1. a shorted capacitor of wurtzite Zn0.67Mg0.33O (0001) between Al-ended RuAl(001) electrodes, 8 cation planes thick, ordered alloy with zigzag chains of the rarer cation, CsCl-type RuAl strained to fit the film, abrupt single-domain model: RPBE on r2SCAN+rVV10 geometries (remark: the same calculation in HSE06 missed its lab check; the electrode is strained by up to 5.9%; sensitive to the k-mesh; carriers spilled into the film in r2SCAN+rVV10, so barriers and fields reflect a pinned band edge, not the interface) electron barrier Φ_e at the interface with negative bound polarization charge -0.32 eV, Φ_n (P pointing toward the interface) -0.65 eV, hole Schottky barrier height with polarization pointing away from the interface 2.16 eV, hole Schottky barrier height with polarization pointing toward the interface 2.49 eV